First-principles data

ZnLi2 in Cmcm by DFT-HSE06 => ΔHf -0.12 eV per atom